monoclinic hafnium dioxide (P2$_{1}$/c, No. 14), titanium-hydrogen pair ($\mathrm{Ti_{Hf}}$–$\mathrm{H_{i}}$), total magnetic moment 1 μB for q = -2 and 2 μB for q = -3 | DD-r2SCAN (remark: the pair isn't bound at some charges; the host also self-traps holes; such values missed their lab check) | vertical emission energy for recombination of a valence band hole with the defect in charge state -3: 4.81 eV
rutile germanium oxide, technetium substitutional on germanium (TcGe), total magnetic moment 3 μB for q = 0 and 2 μB for q = -1 | DD-r2SCAN (remark: such values missed their lab check) | vertical emission energy for recombination of a conduction band electron with the defect in charge state 0: 0.07 eV | E$_{opt}$ (vertical), electron photoionization to the conduction band from charge -1: 1.52 eV | vertical emission energy for recombination of a valence band hole with the defect in charge state -1: 3.48 eV | vertical absorption energy for exciting a valence band electron to the defect at charge 0: 4.93 eV
rutile SnO2 (P42/mnm), Ni on Sn's site, net spin 0 μB at charge 0 and 1 μB at charge -1, in a metastable form at charge -1 | DFT-HSE06 (remark: such energies were too low in their lab check) | vertical emission energy for recombination of a conduction band electron with the defect in charge state 0: 0.62 eV | E$_{opt}$ (vertical), electron photoionization to the conduction band from charge -1: 2.41 eV | vertical emission energy for recombination of a valence band hole with the defect in charge state -1: 0.45 eV | vertical absorption energy for exciting a valence band electron to the defect at charge 0: 2.24 eV
α-quartz silicon dioxide (P3$_{2}$21, No. 154), boron-germanium pair (BSi–GeSi), total magnetic moment 1 μB for q = 0 and 0 μB for q = -1 | DD-r2SCAN (remark: such values missed their lab check) | vertical emission energy for recombination of a conduction band electron with the defect in charge state 0: 4.26 eV | E$_{opt}$ (vertical), electron photoionization to the conduction band from charge -1: 8.53 eV | vertical emission energy for recombination of a valence band hole with the defect in charge state -1: 2.05 eV | vertical absorption energy for exciting a valence band electron to the defect at charge 0: 6.32 eV
zinc-blende AlAs (F-43m), vacancy of As, net spin 0 μB at charge +1 and 1 μB at charge 0 | DD-r2SCAN (remark: one charge is never the lowest (negative U); such values missed their lab check) | vertical emission energy for recombination of a conduction band electron with the defect in charge state +1: 0.39 eV | E$_{opt}$ (vertical), electron photoionization to the conduction band from charge 0: 1.47 eV | vertical emission energy for recombination of a valence band hole with the defect in charge state 0: 0.88 eV | vertical absorption energy for exciting a valence band electron to the defect at charge +1: 1.95 eV
rock salt magnesia, gold substitutional on magnesium (AuMg), total magnetic moment 0 μB for q = +3 and 1 μB for q = +2 | DFT-r2SCAN (remark: such energies were too low in their lab check) | vertical emission energy for recombination of a conduction band electron with the defect in charge state +3: 4.22 eV | vertical absorption energy for exciting a valence band electron to the defect at charge +3: 1.47 eV
wurtzite aluminium nitride, beryllium substitutional on aluminum (BeAl), total magnetic moment 1 μB for q = 0 and 0 μB for q = -1 | HISS (remark: such values missed their lab check) | vertical emission energy for recombination of a conduction band electron with the defect in charge state 0: 3.71 eV | E$_{opt}$ (vertical), electron photoionization to the conduction band from charge -1: 6.49 eV | vertical emission energy for recombination of a valence band hole with the defect in charge state -1: 0.13 eV | vertical absorption energy for exciting a valence band electron to the defect at charge 0: 2.91 eV
alpha-aluminium oxide (R$\bar{3}$c, No. 167), interstitial tungsten ($\mathrm{W_{i}}$), total magnetic moment 1 μB for q = +1 and 0 μB for q = 0 | DD-r2SCAN (remark: such values missed their lab check) | vertical emission energy for recombination of a conduction band electron with the defect in charge state +1: 1.55 eV | E$_{opt}$ (vertical), electron photoionization to the conduction band from charge 0: 3.83 eV | vertical emission energy for recombination of a valence band hole with the defect in charge state 0: 6.32 eV | vertical absorption energy for exciting a valence band electron to the defect at charge +1: 8.60 eV
cubic Y2O3 (Ia-3), Sb on Y's site, on the Y site with 6 O neighbours at a mean 2.28 Å, net spin 0 μB at charge 0 and 1 μB at charge -1, in a metastable form at charge -1 | DFT-HSE06 (remark: one charge is never the lowest (negative U); the host also self-traps holes; such energies were too low in their lab check) | vertical emission energy for recombination of a valence band hole with the defect in charge state -1: 3.03 eV
bixbyite In2O3 (Ia-3), Y on In's site, on the In site with 6 O neighbours at a mean 2.19 Å, net spin 1 μB at charge +1 and 0 μB at charge 0 | HISS (remark: such values missed their lab check) | vertical emission energy for recombination of a conduction band electron with the defect in charge state +1: 1.52 eV
4H-carborundum, aluminum-aluminum pair (AlSi–AlSi), both defects at cubic (k) sites of the Si sublattice, net magnetic moment 2 μB at q = 0 and 1 μB at q = -1, not the lowest-energy form but a metastable one at q = -1 | DFT-r2SCAN (remark: the spin is unsure; a lower electronic state was found; such energies were too low in their lab check) | vertical emission energy for recombination of a conduction band electron with the defect in charge state 0: 2.41 eV | vertical absorption energy for exciting a valence band electron to the defect at charge 0: 0.20 eV
c-elemental silicon, arsenic-antimony pair (AsSi–SbSi), total magnetic moment 0 μB for q = +2 and 1 μB for q = +1 | DFT-HSE06 (remark: the pair isn't bound at some charges; such energies were too low in their lab check) | vertical emission energy for recombination of a conduction band electron with the defect in charge state +2: 0.31 eV | E$_{opt}$ (vertical), electron photoionization to the conduction band from charge +1: 0.45 eV | vertical emission energy for recombination of a valence band hole with the defect in charge state +1: 0.69 eV | vertical absorption energy for exciting a valence band electron to the defect at charge +2: 0.83 eV
zinc blende gallium(III) arsenide (F$\bar{4}$3m, No. 216), copper substitutional on gallium (CuGa), total magnetic moment 2 μB for q = 0 and 1 μB for q = -1 | DD-r2SCAN (remark: such values missed their lab check) | vertical emission energy for recombination of a conduction band electron with the defect in charge state 0: 1.01 eV | E$_{opt}$ (vertical), electron photoionization to the conduction band from charge -1: 1.14 eV | vertical emission energy for recombination of a valence band hole with the defect in charge state -1: 0.21 eV | vertical absorption energy for exciting a valence band electron to the defect at charge 0: 0.34 eV
A-type lanthanum(III) oxide, nickel substitutional on lanthanum (NiLa), total magnetic moment 6 μB for q = +3 and 5 μB for q = +2 | DFT-HSE06 (remark: the same atoms are lower as another defect; the spin is unsure; such energies were too low in their lab check) | vertical emission energy for recombination of a conduction band electron with the defect in charge state +3: 3.64 eV
beta-Si3N4 (P63/m), Ti on Si's site next to interstitial H, net spin 0 μB at charge -1 and 1 μB at charge -2 | DFT-HSE06 (remark: such energies were too low in their lab check) | vertical emission energy for recombination of a conduction band electron with the defect in charge state -1: 0.44 eV | E$_{opt}$ (vertical), electron photoionization to the conduction band from charge -2: 1.99 eV | vertical emission energy for recombination of a valence band hole with the defect in charge state -2: 3.78 eV | vertical absorption energy for exciting a valence band electron to the defect at charge -1: 5.33 eV
ordered Hf$_{0.5}$Zr$_{0.5}$O$_{2}$ (Pc, No. 7), yttrium-hydrogen pair ($\mathrm{Y_{Zr}}$–$\mathrm{H_{i}}$), net magnetization 1 μB (q = +1), 0 μB (q = 0), metastable geometry for q = 0 | HISS (remark: the same atoms are lower as another defect; such values missed their lab check) | vertical emission energy for recombination of a conduction band electron with the defect in charge state +1: 4.05 eV
hafnon (hafnium orthosilicate), zinc substitutional on hafnium (ZnHf), total magnetic moment 1 μB for q = +1 and 0 μB for q = 0 | DFT-r2SCAN (remark: the same atoms are lower as another defect; the spin is unsure; one charge would lose its carrier to a band; such energies were too low in their lab check) | vertical emission energy for recombination of a conduction band electron with the defect in charge state +1: 5.72 eV | vertical absorption energy for exciting a valence band electron to the defect at charge +1: 0.27 eV